{"formula": "HCN* dissociation into CH* and N* on the N/Ti-terminated TiN(100) surface", "xc": "optB88-vdW//rev-vdW-DF2", "remark": "the same calculation in rev-vdW-DF2 missed its lab check", "activation energy from the adsorbed reactant [eV]": 2.64, "transition-state energy relative to the gas-phase reactant [eV]": 1.92}
{"formula": "the reaction BO* → B* + O* on Si-terminated NiSi2(111)", "xc": "optB88-vdW//rev-vdW-DF2", "remark": "the same calculation in rev-vdW-DF2 missed its lab check", "activation energy from the adsorbed reactant [eV]": 2.16}
{"formula": "loss of one H atom from adsorbed TaHCl₄ to the surface, forming TaCl₄* and H*, on Al-terminated Al₃Ta(110)", "xc": "rev-vdW-DF2", "remark": "this method missed its lab check", "activation energy from the adsorbed reactant [eV]": 0.32}
{"formula": "surface dissociation step CH₃C(O)CHCCH₂* + * → CH₃CCHCCH₂* + O* on Al/Sc-terminated Al₃Sc(111)", "xc": "rev-vdW-DF2", "remark": "this method missed its lab check", "activation energy from the adsorbed reactant [eV]": 0.62, "transition-state energy relative to the gas-phase reactant [eV]": -2.63}
{"formula": "surface dissociation step AlH₂(CH₃)* + * → AlH(CH₃)* + H* on Al/Ni-terminated NiAl(110)", "xc": "rev-vdW-DF2", "remark": "this method missed its lab check", "activation energy from the adsorbed reactant [eV]": 0.03, "transition-state energy relative to the gas-phase reactant [eV]": -2.14}
{"formula": "NO* + * → N* + O* on Ir(111), with * a surface site", "xc": "rev-vdW-DF2", "remark": "this method missed its lab check", "activation energy from the adsorbed reactant [eV]": 1.24}
{"formula": "reaction SiHBr* → SiH* + Br* on Si-terminated ZrSi2(021) (axes c < a < b)", "xc": "RPBE//rev-vdW-DF2", "activation energy from the adsorbed reactant [eV]": 0.43}
{"formula": "surface reaction Al(N(CH₃)₂)2(Me-amd)(ads) → Al(N(CH₃)₂)2(ads) + Me-amd(ads) on RhAl(110) with Al/Rh termination", "case": "Me-amd: N,N'-dimethylacetamidinate", "xc": "optB88-vdW//rev-vdW-DF2", "remark": "the same calculation in rev-vdW-DF2 missed its lab check; the barrier may be far too high, as the path may not begin at the reactant's lowest pose", "activation energy from the adsorbed reactant [eV]": 0.45, "transition-state energy relative to the gas-phase reactant [eV]": -2.27}
{"formula": "surface reaction NH₂NH_ads → NH₂N_ads + H_ads on single-crystal Ni(111)", "xc": "optB88-vdW//rev-vdW-DF2", "remark": "the same calculation in rev-vdW-DF2 missed its lab check", "activation energy from the adsorbed reactant [eV]": 1.21}
{"formula": "reaction Rh(acac)(cod)* → Rh(cod)* + acac* on Rh(211)", "case": "acac: acetylacetonate, cod: 1,5-cyclooctadiene", "xc": "r²SCAN+rVV10//rev-vdW-DF2", "remark": "the same calculation in rev-vdW-DF2 missed its lab check; DFT didn't follow the whole path; the slab's lower magnetic state isn't used", "activation energy from the adsorbed reactant [eV]": 0.34, "transition-state energy relative to the gas-phase reactant [eV]": -3.28}
{"formula": "SiHCl₃* → SiHCl₂* + Cl* step on the Si-terminated RhSi(011) slab (MnP prototype, axes b < a < c)", "xc": "r²SCAN+rVV10//rev-vdW-DF2", "remark": "the same calculation in rev-vdW-DF2 missed its lab check; the path may rise further; only an estimate, as no saddle converged", "activation energy from the adsorbed reactant [eV]": 0.19, "transition-state energy relative to the gas-phase reactant [eV]": -0.36}
{"formula": "reaction Si2H6* → 2 SiH3* on Si-terminated CoSi2(111) precovered with 3.6 CO per nm²", "case": "1.12 nm² cell", "xc": "r²SCAN+rVV10//rev-vdW-DF2", "remark": "the same calculation in rev-vdW-DF2 missed its lab check on clean surfaces' barriers", "activation energy from the adsorbed reactant [eV]": 1.19, "reverse Ea relative to isolated adsorbed products [eV]": 2.38, "transition-state energy relative to the gas-phase reactant [eV]": 0.81, "change in transition-state energy from the clean surface, with both energies relative to the gas [eV]": 0.42}
{"formula": "CH₃N(CH₂)CHCN(CH₂)CH₃(ads) → CH₃N(CH₂)CCHN(CH₂)CH₂(ads) + H(ads) on Ni-terminated δ-Ni₂Si(100) (axes b < a < c)", "xc": "r²SCAN+rVV10//rev-vdW-DF2", "remark": "the same calculation in rev-vdW-DF2 missed its lab check; the barrier may be too low, as DFT didn't follow the whole path", "activation energy from the adsorbed reactant [eV]": 1.01}
{"formula": "C–H bond scission of adsorbed CH to C* and H* on Mo(110)", "xc": "rev-vdW-DF2", "remark": "this method missed its lab check", "activation energy from the adsorbed reactant [eV]": 1.11}
{"formula": "surface reaction Ru(CH₂CHCHCH₂)_ads → Ru(CH₂CHCHCH)_ads + H_ads on single-crystal Ru(101̄5)", "xc": "optB88-vdW//rev-vdW-DF2", "remark": "the same calculation in rev-vdW-DF2 missed its lab check", "activation energy from the adsorbed reactant [eV]": 0.65}
{"formula": "loss of one H atom from adsorbed CHCHCHCHCH to the surface, forming CHCHCHCCH* and H*, on Si-terminated TaSi₂(101̄2)", "xc": "RPBE//rev-vdW-DF2", "remark": "the surface itself rearranges", "activation energy from the adsorbed reactant [eV]": 0.87}
{"formula": "surface dissociation step CH₃C(CH₂)NH* + * → CH₃C(CH₂)N* + H* on Ni/Si-terminated NiSi(111)", "xc": "optB88-vdW//rev-vdW-DF2", "remark": "the same calculation in rev-vdW-DF2 missed its lab check", "activation energy from the adsorbed reactant [eV]": 1.47}
{"formula": "the reaction Mo(NH)Br2* → MoNBr2* + H* on Mo/N-terminated β-Mo2N(001)", "xc": "optB88-vdW//rev-vdW-DF2", "remark": "the same calculation in rev-vdW-DF2 missed its lab check; a lower path, on which other bonds change too, may exist", "activation energy from the adsorbed reactant [eV]": 1.22}
{"formula": "the reaction TaBr3* → TaBr2* + Br* on N-terminated ε-TaN(10-11)", "xc": "optB88-vdW//rev-vdW-DF2", "remark": "the same calculation in rev-vdW-DF2 missed its lab check", "activation energy from the adsorbed reactant [eV]": 0.17}
{"formula": "the reaction AlH2(Cp)* → AlH2* + (Cp)* on Al-terminated θ-CuAl2(001)", "xc": "r²SCAN+rVV10//rev-vdW-DF2", "remark": "the same calculation in rev-vdW-DF2 missed its lab check", "activation energy from the adsorbed reactant [eV]": 0.36, "transition-state energy relative to the gas-phase reactant [eV]": -1.66}
{"formula": "the reaction SiBrCl* → SiBr* + Cl* on Si-terminated C54-TiSi2(111)", "xc": "r²SCAN+rVV10//rev-vdW-DF2", "remark": "the same calculation in rev-vdW-DF2 missed its lab check; the saddle has no imaginary mode on a rigid slab; the surface itself rearranges", "activation energy from the adsorbed reactant [eV]": 0.62}
{"formula": "surface dissociation step Si₂H₆* + * → SiH₃SiH₂* + H* on Co/Si-terminated CoSi(100)", "xc": "optB88-vdW//rev-vdW-DF2", "remark": "the same calculation in rev-vdW-DF2 missed its lab check; the barrier may be too low, as DFT didn't follow the whole path; it probably has a faster way to split", "activation energy from the adsorbed reactant [eV]": 0.23, "transition-state energy relative to the gas-phase reactant [eV]": -1.82}
{"formula": "reaction Ti(N(CH3)2)* → Ti(CH3NCH2)* + H* on Si-terminated TiSi(210) (axes b < c < a)", "xc": "RPBE//rev-vdW-DF2", "remark": "the barrier may be too low, as DFT didn't follow the whole path", "activation energy from the adsorbed reactant [eV]": 0.89}
{"formula": "dissociation of adsorbed COOH into adsorbed CO and OH on the Si-terminated Mo₅Si₃(110) surface", "xc": "optB88-vdW//rev-vdW-DF2", "remark": "the same calculation in rev-vdW-DF2 missed its lab check", "activation energy from the adsorbed reactant [eV]": 0.39}